Computed values

CrFe (#67) by r²SCAN + SOC -> orbital moment of Fe for a-axis magnetisation 0.046 μ_B, Fe orbital moment for magnetization along the b axis 0.047 μ_B
Ba3CrS5 (#193) by r²SCAN + SOC -> orbital moment μ_L of Cr for spins parallel to the c axis -0.015 μ_B, orbital magnetic moment of chromium with spins along [1 −1 0] -0.016 μ_B
CoTi6N4 (#63) by r²SCAN + SOC -> orbital moment of Co for a-axis magnetisation 0.024 μ_B, orbital moment μ_L of Co for spins parallel to the c axis 0.026 μ_B
CrRh9Pt2 (P4/mmm) by r²SCAN + SOC -> orbital moment μ_L of Cr for spins parallel to the c axis 0.021 μ_B, orbital moment μ_L of Pt for spins parallel to the c axis 0.008 μ_B, orbital moment of Cr for a-axis magnetisation 0.017 μ_B, orbital moment of Pt for a-axis magnetisation 0.000 μ_B
CoRhAs (#62) by r²SCAN + SOC -> orbital moment μ_L of Co for spins parallel to the c axis 0.026 μ_B
V2RuRh (C2/m) by r²SCAN + SOC -> local orbital moment on V with [0.36 0 1] as the spin quantisation axis -0.004 μ_B, local orbital moment on Ru with [0.36 0 1] as the spin quantisation axis 0.004 μ_B, local orbital moment on Rh with [0.36 0 1] as the spin quantisation axis 0.005 μ_B, local orbital moment on V with [−0.77 0 1] as the spin quantisation axis -0.001 μ_B, local orbital moment on Ru with [−0.77 0 1] as the spin quantisation axis 0.000 μ_B, local orbital moment on Rh with [−0.77 0 1] as the spin quantisation axis -0.001 μ_B
Ti2Mn2Ir2AlSi (#115) by r²SCAN + SOC -> orbital moment μ_L of Mn for spins parallel to the c axis 0.020 μ_B
Zn3MnSe4 (#121) by r²SCAN + SOC -> orbital moment of Mn for a-axis magnetisation 0.011 μ_B, local orbital moment on Mn with [0 1 0.90] as the spin quantisation axis 0.011 μ_B
TiMnSb (#62) by r²SCAN + SOC -> orbital moment of Mn for a-axis magnetisation 0.033 μ_B, Ti orbital moment for magnetization along the b axis -0.017 μ_B, Mn orbital moment for magnetization along the b axis 0.030 μ_B
ZrCr2Al4 (#139) by r²SCAN + SOC -> orbital moment μ_L of Cr for spins parallel to the c axis -0.001 μ_B, orbital moment of Cr for a-axis magnetisation -0.007 μ_B
Mn2Pd3Pt3 (#47) by r²SCAN + SOC -> orbital moment of Mn for a-axis magnetisation 0.024 μ_B, Mn orbital moment for magnetization along the b axis 0.020 μ_B
FePd2 (#164) by r²SCAN + SOC -> orbital moment μ_L of Fe for spins parallel to the c axis 0.069 μ_B, orbital moment of Fe for a-axis magnetisation 0.046 μ_B, orbital moment of Pd for a-axis magnetisation 0.033 μ_B
CrPd6Cu (#123) by r²SCAN + SOC -> orbital moment μ_L of Cr for spins parallel to the c axis 0.015 μ_B, orbital moment of Cr for a-axis magnetisation 0.028 μ_B
VMnRh4Ga2 (#123) by r²SCAN + SOC -> orbital moment μ_L of V for spins parallel to the c axis 0.005 μ_B, orbital moment μ_L of Mn for spins parallel to the c axis 0.019 μ_B, orbital moment μ_L of Rh for spins parallel to the c axis 0.001 μ_B, orbital moment of V for a-axis magnetisation 0.004 μ_B, orbital moment of Mn for a-axis magnetisation 0.021 μ_B, orbital moment of Rh for a-axis magnetisation 0.004 μ_B
Ba3Fe2MoO9 (#164) by r²SCAN + SOC -> orbital moment μ_L of Fe for spins parallel to the c axis 0.020 μ_B, orbital moment of Fe for a-axis magnetisation 0.019 μ_B
MnNi5 (#123) by r²SCAN + SOC -> orbital moment μ_L of Mn for spins parallel to the c axis 0.012 μ_B, orbital moment of Mn for a-axis magnetisation 0.016 μ_B